Calculated properties

Within PET-OMAD-S (machine-learned potential), Rb3Lu2P3 (R-3m) is found to have a Hill-averaged shear modulus G_H of 5.90 GPa, a Young's modulus (Voigt–Reuss–Hill average) of 16.40 GPa, a C11 of 47.21 GPa, a C12 of 25.20 GPa, a C13 of 13.22 GPa and a C33 of 33.80 GPa.